Within HSE06, MgInGaTe4 (space group I-4) is found to have a calculated VBM–CBM gap of 2.14 eV.